Calculated properties

With transition-state theory on ωB97M-V//r2SCAN+rVV10, we obtain for the reaction O-H* + Si3H8 → O-SiH2(SiH3)* + SiH4 on methylated amorphous SiO2 with 2.8 Si-CH3/nm² and 1.4 OH/nm² (model of SiOCH) (1.45 nm² slab cell, gas phase at 10 Pa) (remark: r2SCAN+rVV10 missed its lab check on sticking probabilities; one patch of a glass that a learned potential made; the slab may have a lower form; with estimated vibrations) a log10 of the net rate per site in s⁻¹, ignoring competing reactions (150 °C) of -16.2, a log10 of the net rate per site in s⁻¹, ignoring competing reactions (250 °C) of -13.2, a log10 of the net rate per site in s⁻¹, ignoring competing reactions (350 °C) of -11.2 and a log10 of the net rate per site in s⁻¹, ignoring competing reactions (450 °C) of -9.7.

Calculations on the reaction O-H* + MoO2Cl2 → O-MoO2Cl* + HCl at a full inhibitor layer of (dimethylamino)trimethylsilane (bound by SiMe3(NMe2) + H* → SiC3H9* + C2H7N; 3.0 per nm²) on hydroxylated monoclinic ZrO2(-111), with 4.5 bridging OH per nm² (1.33 nm² cell, gas at 10 Pa) with transition-state theory on ωB97M-V//r2SCAN+rVV10 (remark: not checked against measurements; from a constrained structure, not a true saddle; the top may be a constrained point on the way into the layer; with estimated vibrations) yield a log10 of the net rate per site in s⁻¹, ignoring competing reactions (250 °C) of -10.0, a log10 of the net rate per site in s⁻¹, ignoring competing reactions (400 °C) of -8.1 and a log10 of the net rate per site in s⁻¹, ignoring competing reactions (550 °C) of -6.8.

Calculations on the reaction Ge-H* + Ru(tmm)(CO)3 → Ge-Ru(CO)3(tmm·H)* (Ru(tmm)(CO)3 = tricarbonyl(trimethylenemethane)ruthenium) on Si0.5Ge0.5(100)-(2×1), with one H on each dimer atom (1.22 nm² cell, gas at 10 Pa) with transition-state theory on optB88-vdW//r2SCAN+rVV10 (remark: r2SCAN+rVV10 missed its lab check on sticking probabilities; from a constrained structure, not a true saddle; one random arrangement of the alloy; with estimated vibrations) yield a log10 of the net rate per site in s⁻¹, ignoring competing reactions (150 °C) of -11.7, a log10 of the net rate per site in s⁻¹, ignoring competing reactions (250 °C) of -9.6, a log10 of the net rate per site in s⁻¹, ignoring competing reactions (350 °C) of -8.2 and a log10 of the net rate per site in s⁻¹, ignoring competing reactions (450 °C) of -7.2.

With transition-state theory on rev-vdW-DF2//r2SCAN+rVV10, we obtain for the reaction RuCp2 → Ru(C5H5)* + C5H5* (RuCp2 = bis(cyclopentadienyl)ruthenium) on amorphous WO3 with 4.1 OH per nm² (a model of tungsten's native oxide) (1.46 nm² cell, gas at 10 Pa) (remark: this method missed its lab check on sticking probabilities; an upper limit; from a constrained structure, not a true saddle; one patch of a glass that a learned potential made; the product can fall back, so it assumes a further step that takes 1 s; with estimated vibrations) a log10 of the net rate per site in s⁻¹, ignoring competing reactions (150 °C) of -35.3, a log10 of the net rate per site in s⁻¹, ignoring competing reactions (250 °C) of -31.1, a log10 of the net rate per site in s⁻¹, ignoring competing reactions (350 °C) of -28.1 and a log10 of the net rate per site in s⁻¹, ignoring competing reactions (450 °C) of -26.0.

With transition-state theory on r2SCAN+rVV10, we obtain for the reaction [C2H3O2]* + MoCl5 → Cl* + [C2H3O2]MoCl4* at a full inhibitor layer of acetic acid (bound by AcOH + OH* → C2H3O2* + H2O; 3.9 per nm²), less one molecule per cell, on OH-terminated amorphous Ta2O5 (4.7 OH nm⁻²) (1.27 nm² slab cell, gas phase at 10 Pa) (remark: not checked against measurements; a higher saddle may lie on the way; an unconfirmed saddle; in the adsorbed product the ligand only bridges to the surface; one patch of a glass that a learned potential made; other bonds change too; the product can fall back, so it assumes a further step that takes 1 s; the slab has a lower form; with estimated vibrations) a log10 of the net rate per site in s⁻¹, ignoring competing reactions (250 °C) of -3.2, a log10 of the net rate per site in s⁻¹, ignoring competing reactions (400 °C) of -2.9 and a log10 of the net rate per site in s⁻¹, ignoring competing reactions (550 °C) of -4.6.

With transition-state theory on rev-vdW-DF2//r2SCAN+rVV10, we obtain for the reaction HfCp2Cl2 → HfC10H10Cl* + Cl* (HfCp2Cl2 = dichlorobis(cyclopentadienyl)hafnium) on OH-terminated amorphous HfO2 (6.7 OH nm⁻²) (1.19 nm² slab cell, gas phase at 10 Pa) (remark: this method missed its lab check on sticking probabilities; one patch of a glass that a learned potential made; the product can fall back, so it assumes a further step that takes 1 s; the saddle covers only part of the step; with estimated vibrations) a log10 of the net rate per site in s⁻¹, ignoring competing reactions (150 °C) of -2.3, a log10 of the net rate per site in s⁻¹, ignoring competing reactions (250 °C) of -3.8, a log10 of the net rate per site in s⁻¹, ignoring competing reactions (350 °C) of -5.6 and a log10 of the net rate per site in s⁻¹, ignoring competing reactions (450 °C) of -6.9.

With transition-state theory on r2SCAN+rVV10, we obtain for the reaction MoCl5 → MoCl4* + Cl* at a full inhibitor layer of p-toluidine (bound by toluidine → C7H8N* + ½ H2; 2.0 per nm²), less one molecule per cell, on Mo(110) (clean surface) (1.54 nm² slab cell, gas phase at 10 Pa) (remark: not checked against measurements; an upper limit; other bonds change too; with estimated vibrations) a log10 of the net rate per site in s⁻¹, ignoring competing reactions (250 °C) of 4.1, a log10 of the net rate per site in s⁻¹, ignoring competing reactions (400 °C) of 4.1 and a log10 of the net rate per site in s⁻¹, ignoring competing reactions (550 °C) of 4.0.

Calculations on the reaction [C5H7O2]* + MoO2Cl2 → Cl* + [C5H7O2]MoO2Cl* at a full inhibitor layer of acetylacetone (enol) (bound by Hacac + OH* → C5H7O2* + H2O; 3.6 per nm²) on amorphous Al2O3 with 7.2 OH per nm² (1.11 nm² cell, gas at 10 Pa) with transition-state theory on HSE06-D3(BJ)//r2SCAN+rVV10 (remark: not checked against measurements; a product has no bond to the surface, and might desorb; from a constrained structure, not a true saddle; one patch of a glass that a learned potential made; the product can fall back, so it assumes a further step that takes 1 s; the slab has a lower form; with estimated vibrations) yield a log10 of the net rate per site in s⁻¹, ignoring competing reactions (250 °C) of -8.3, a log10 of the net rate per site in s⁻¹, ignoring competing reactions (400 °C) of -6.6 and a log10 of the net rate per site in s⁻¹, ignoring competing reactions (550 °C) of -5.8.

Calculations on the reaction N-H* + HfCl4 → N-HfCl3* + HCl at a full inhibitor layer of benzoic acid (bound by PhCOOH + NH2* → C7H5O2* + NH3; 4.3 per nm²), less one molecule per cell, on a-Si3N4 surface bearing 4.3 NH2 groups and 4.3 NH groups per nm² (1.16 nm² slab cell, gas phase at 10 Pa) with transition-state theory on optB88-vdW//r2SCAN+rVV10 (remark: not checked against measurements; its edge-sharing tetrahedra may be unusually reactive; one patch of a glass that a learned potential made; the slab has a lower form; with estimated vibrations) yield a log10 of the net rate per site in s⁻¹, ignoring competing reactions (150 °C) of -13.2, a log10 of the net rate per site in s⁻¹, ignoring competing reactions (250 °C) of -11.0 and a log10 of the net rate per site in s⁻¹, ignoring competing reactions (350 °C) of -9.5.

With transition-state theory on rev-vdW-DF2//r2SCAN+rVV10, we obtain for the reaction MoCl5 → MoCl4* + Cl* at a full inhibitor layer of CF3COOH (bound by CF3COOH → C2OF3* + O* + ½ H2; 3.4 per nm²), less one molecule per cell, on W(110) (clean surface) (1.48 nm² slab cell, gas phase at 10 Pa) (remark: not checked against measurements; from a constrained structure, not a true saddle; with estimated vibrations) a log10 of the net rate per site in s⁻¹, ignoring competing reactions (250 °C) of 4.1, a log10 of the net rate per site in s⁻¹, ignoring competing reactions (400 °C) of 4.1 and a log10 of the net rate per site in s⁻¹, ignoring competing reactions (550 °C) of 2.5.

Calculations on the reaction [C5H4N]* + HfCp(NMe2)3 → NMe2* + [C5H4N]Hf(C5H5)(NMe2)2* (HfCp(NMe2)3 = (cyclopentadienyl)tris(dimethylamido)hafnium) at a full inhibitor layer of pyridine (bound by pyridine → C5H4N* + ½ H2; 4.7 per nm²), less one molecule per cell, on Cu(111) (clean surface) (1.48 nm² slab cell, gas phase at 10 Pa) with transition-state theory on rev-vdW-DF2//r2SCAN+rVV10 (remark: not checked against measurements; a surface atom is drawn up, over an unknown barrier; from a constrained structure, not a true saddle; the final products' energy is unknown; with estimated vibrations) yield a log10 of the net rate per site in s⁻¹, ignoring competing reactions (150 °C) of -32.2, a log10 of the net rate per site in s⁻¹, ignoring competing reactions (250 °C) of -26.6 and a log10 of the net rate per site in s⁻¹, ignoring competing reactions (350 °C) of -22.7.

Calculations on the reaction RuO4 → RuO3* + O* at a full inhibitor layer of butanethiol (bound by BuSH → C4H9S* + ½ H2; 5.6 per nm²), less one molecule per cell, on clean TiN(100) surface (1.78 nm² slab cell, gas phase at 10 Pa) with transition-state theory on rev-vdW-DF2//r2SCAN+rVV10 (remark: not checked against measurements; from a constrained structure, not a true saddle; its electronic state is in doubt; the adsorbed precursor is ionized, so this holds only at about one per cell; the inhibitors move aside, over an unknown barrier; the reference layer relaxed to a lower form; the top may be a constrained point on the way into the layer; with estimated vibrations) yield a log10 of the net rate per site in s⁻¹, ignoring competing reactions (150 °C) of 0.8, a log10 of the net rate per site in s⁻¹, ignoring competing reactions (250 °C) of 0.8 and a log10 of the net rate per site in s⁻¹, ignoring competing reactions (350 °C) of 0.8.